{"formula": "TaPtCuZn", "sg": "F-43m", "case": "(110) surface, 13.0 Å film", "xc": "HSE06", "density of states within about 0.2 eV of the Fermi level [states/eV per atom]": 0.415}
{"formula": "LaCu2Zn4", "sg": "I4/mmm", "case": "yttrium at the lanthanum position (Y_La), 1 in 4", "xc": "HSE12s", "density of states within about 0.4 eV of the Fermi level [states/eV per atom]": 0.283}
{"formula": "MgCo4Sn6", "sg": "I-42m", "case": "(001) face, 9.3 Å film", "xc": "SevenNet-l3i5 (machine-learned potential)", "surface energy [J/m2]": 0.60}
{"formula": "Ba2MgRuO6", "sg": "Fm-3m", "case": "osmium at the ruthenium position (Os_Ru), 1 in 4", "xc": "r²SCAN", "remark": "not the ground state", "density of states within about 0.4 eV of the Fermi level [states/eV per atom]": 0.341, "spin polarisation near the Fermi level [%]": 69.24, "net spin moment of the cell [μB]": 7.999, "largest spin moment on one atom [μB]": 1.463}
{"formula": "CaC12", "sg": "P6/mmm", "case": "2D sheet, 1 layer", "xc": "HSE06+D3(BJ)", "remark": "doubtful", "work function [eV]": 3.49}
{"formula": "Nb3Al2C", "sg": "P4_132", "xc": "WC", "remark": "doubtful: it includes the strain energy of another functional's geometry", "formation energy [eV/atom]": -0.51}
{"formula": "MgPd5Zn2", "sg": "I4/mmm", "xc": "PET-OMAD-S (machine-learned potential)", "shear modulus (Hill average) [GPa]": 51.76, "Young's modulus (Hill average) [GPa]": 138.9, "elastic constant C11 [GPa]": 214.8, "elastic constant C12 [GPa]": 90.18, "elastic constant C13 [GPa]": 135.2, "elastic constant C33 [GPa]": 166.4}
{"formula": "HfS2Br2", "sg": "C2/m", "case": "2D sheet, 1 layer", "xc": "r²SCAN+D3(BJ)", "ionization energy [eV]": 6.34}
{"formula": "ZrFe6P4", "sg": "P-6m2", "xc": "PBEsol+DMFT", "largest lasting moment of a d shell in the paramagnet [μB]": 0.265, "largest instantaneous moment of a d shell [μB]": 1.694}
{"formula": "Zr4NbPd3", "sg": "P4/mmm", "case": "(110) surface, 7.2 Å film", "xc": "PBEsol", "density of states within about 0.2 eV of the Fermi level [states/eV per atom]": 1.335}
{"formula": "Al3GaGe2O10", "sg": "Cm", "xc": "r²SCAN", "density [g/cm³]": 4.690, "mean distance to the nearest neighbour [Å]": 1.840, "lattice constant a [Å]": 9.456, "lattice constant b [Å]": 3.602, "lattice constant c [Å]": 9.479, "β of the conventional cell [°]": 90.56}
{"formula": "CoPtNi2", "sg": "I4/mmm", "case": "(100) face, 9.0 Å film", "xc": "PBEsol", "mean distance to the nearest neighbour [Å]": 2.490, "distance between the film's outermost nuclei [Å]": 7.255, "shortest distance between two atoms [Å]": 2.455}